When the band of the O-H stretch of hydrogen-bonded OH bonded to Si (the highest in wavenumber of 3 such; one mode per cell) at the reacting site after the step O-H* + SiMe3(OMe) → O-SiMe2(OMe)* + CH4 on amorphous SiO₂ with 4.1 OH/nm² (cell area 1.5 nm²) is calculated with rev-vdW-DF2 (remark: one small patch, and a learned potential made the glass; the product may have lower forms), the ⟨d⟩ of the stretching bonds is 0.992 Å. We ran r²SCAN+rVV10 on the band of the Zn-C stretch of CH2 bonded to C and Zn (one mode per cell) at the reacting site after the step ZnEt2 → ZnEt* + Et* on bare Ru(0001) (1.0 nm² cell) (remark: the product may have lower forms) and found that its ⟨d⟩ of the stretching bonds is 1.961 Å and its longitudinal interatomic force constant (Cartesian IFC) of the bond is 9.2 eV/Å².